We ran HSE06 hybrid DFT on V_O + N near the Al2O3/GaN(0001) interface (0.8 Å into the amorphous Al2O3 from interface 1, the Ga face, (0001), of GaN against Al2O3) (remark: one site in one model) and found that its total spin moment in charge state 0 is 1 μB, its d_min of the N atom (bond to Ga, q = 0) is 1.869 Å, its IAO charge of the N atom, charge state 0 is -0.69 e and its Hirshfeld spin moment of the N atom carrying the most spin, charge state 0 is 0.77 μB. When near-interfacial V_O defect with one S atom added, a-HfO2 on a-SiO2 (1.2 Å into the amorphous HfO2 from interface 1) is calculated with HSE06 hybrid DFT (remark: one site in one model; the defect moves or rebonds away from this site), the total spin moment in charge state +1 is 1 μB, the d_min of the S atom (bond to Hf, q = +1) is 2.583 Å, the IAO charge of the S atom, charge state +1 is -0.25 e and the Hirshfeld spin moment of the S atom carrying the most spin, charge state +1 is 0.76 μB. When an O vacancy near the interface of SiO2 on the polar faces of 4H-SiC (model 3) (3.2 Å into the amorphous SiO2 from interface 1, the Si face, (0001), of 4H-SiC against SiO2, at a site bonded to 2 Si) is calculated with HSE06 hybrid DFT (remark: one site in one model), the total spin moment in charge state -1 is 1 μB, the smallest Si-Si interatomic distance across the vacant site (charge state -1) is 3.70 Å and the Hirshfeld spin moment of the Si atom carrying the most spin, charge state -1 is 0.62 μB. We ran HSE06 hybrid DFT on Al substituting for Ga near the a-Al2O3/a-InGaZnO4 interface (4.0 Å into the amorphous InGaZnO4 from interface 1, at a site bonded to 4 O) (remark: one site in one model) and found that its total spin moment in charge state 0 is 0.00 μB, its d_min of the Al atom (bond to O, q = 0) is 1.747 Å and its IAO charge of the Al atom, charge state 0 is 1.24 e. When N on O's site near the interface of amorphous HfO2 on amorphous In3GaZn2O8 (2.6 Å into the amorphous In3GaZn2O8 from interface 1, at a site bonded to 3 In + 1 Zn) is calculated with HSE06 hybrid DFT (remark: one site in one model; its depth differs with its charge), the total spin moment in charge state +4 is 1 μB, the d_min of the N atom (bond to O, q = +4) is 1.286 Å, the IAO charge of the N atom, charge state +4 is 0.11 e and the Hirshfeld spin moment of the N atom carrying the most spin, charge state +4 is 0.51 μB. When an O vacancy near the Al2O3/In-terminated InAs(001) interface (3.2 Å into the amorphous Al2O3 from interface 2, the lower cation-terminated (001) face of InAs against Al2O3, at a site bonded to 3 Al) is calculated with HSE06 hybrid DFT (remark: one site in one model), the total spin moment in charge state +2 is 0.00 μB and the smallest Al-Al interatomic distance across the vacant site (charge state +2) is 3.07 Å. We ran HSE06 hybrid DFT on interstitial H near the interfaces of ZrO2 on an interfacial SiO2 layer on Si(001) (1.0 Å into the amorphous ZrO2 from interface 3, the second interface of SiO2 with ZrO2, bonded to 1 O at charge +1, bonded to 2 Zr at charge -1) (remark: one site in one model; the H stays a proton, with its electrons on the stack's own atoms) and found that its total spin moment in charge state 0 is 1 μB, its d_min of the H atom (bond to O, q = 0) is 0.980 Å, its IAO charge of the H atom, charge state 0 is 0.38 e and its Hirshfeld spin moment of the Zr atom carrying the most spin, charge state 0 is 0.69 μB. When a Si dangling bond (backed by three N) with Sb in place of the Si near the interface of Si3N4 on the polar faces of GaN (1.0 Å into the amorphous Si3N4 from interface 2, the N face, (000-1), of GaN against Si3N4) is calculated with HSE06 hybrid DFT (remark: one site in one model), the total spin moment in charge state 0 is 0.00 μB, the d_min of the Sb atom (bond to N, q = 0) is 2.081 Å and the IAO charge of the Sb atom, charge state 0 is 1.26 e. We ran HSE06 hybrid DFT on a V_O + NH complex near the a-HfO2/a-InGa3Zn2O8 interface (0.7 Å into the amorphous InGa3Zn2O8 from interface 1) (remark: one site in one model; the passivant doesn't stay bonded at the defect) and found that its total spin moment in charge state +5 is 1 μB and its Hirshfeld spin moment of the N atom carrying the most spin, charge state +5 is 0.56 μB. When one HF molecule on free-standing graphene with a trivacancy (dissociated and chemisorbed) is calculated with HSE06-D3(BJ) on r2SCAN+rVV10 geometries (remark: bonds of the sheet break open; one such state, which may not be the lowest), the net spin moment is 2 μB. When interstitial H near the interface of HfO2 on Ga-terminated GaAs(001) (0.1 Å into the amorphous HfO2 from interface 2, the lower cation-terminated (001) face of GaAs against HfO2, bonded to 1 O at charge +1, bonded to 1 Ga + 1 Hf at charge -1) is calculated with HSE06 hybrid DFT (remark: one site in one model; the H stays a proton, with its electrons on the stack's own atoms), the total spin moment in charge state 0 is 1 μB, the d_min of the H atom (bond to O, q = 0) is 0.960 Å, the IAO charge of the H atom, charge state 0 is 0.38 e and the Hirshfeld spin moment of the Ga atom carrying the most spin, charge state 0 is 0.37 μB. When Fe on Te's site in free-standing monolayer 2H-MoTe2 is calculated with HSE06 hybrid DFT (remark: such sites, shapes and spins missed their lab check), the N_↑ − N_↓ (q = +1) is 3 μB, the d(Fe–Mo) to the nearest neighbour at q = +1 is 2.61 Å, the Fe Bader charge, charge state +1 is 0.33 e, the d(Fe–Mo) to the nearest neighbour at q = 0 is 2.59 Å, the Fe Bader charge, charge state 0 is 0.32 e and the N_↑ − N_↓ (q = -1) is 5 μB. When a regular Si atom (as a self-trapping site) near the interface of SiO2 on Si(110) (4.0 Å into the amorphous SiO2 from interface 2, at a site bonded to 4 O) is calculated with HSE06 hybrid DFT (remark: one site in one model), the total spin moment in charge state 0 is 0.00 μB. We ran HSE06 hybrid DFT on C_O with added H near the a-Al2O3/a-InGa3Zn2O8 interface (1.8 Å into the amorphous InGa3Zn2O8 from interface 1) (remark: one site in one model; the passivant doesn't stay bonded at the defect; its depth differs with its charge) and found that its total spin moment in charge state +4 is 1 μB and its Hirshfeld spin moment of the Ga atom carrying the most spin, charge state +4 is 0.43 μB. We ran HSE06 hybrid DFT on a substitutional Si on the site of a threefold Al with three N neighbours, near an interface of Si3N4 on polar Al0.25Ga0.75N (0.7 Å into the Al0.25Ga0.75N from interface 1, the metal face, (0001), of Al0.25Ga0.75N against Si3N4) (remark: one site in one model; the defect moves or rebonds away from this site) and found that its total spin moment in charge state +2 is 0.00 μB, its d_min of the Si atom (bond to N, q = +2) is 1.767 Å and its IAO charge of the Si atom, charge state +2 is 1.46 e. When an S atom substituting the N of an N dangling bond with two Si back-bonds near the interface of Si2N2O with Si(001) (3.2 Å into the amorphous Si2N2O from interface 2) is calculated with HSE06 hybrid DFT (remark: one site in one model), the total spin moment in charge state 0 is 0.00 μB, the d_min of the S atom (bond to Si, q = 0) is 2.091 Å and the IAO charge of the S atom, charge state 0 is -0.43 e.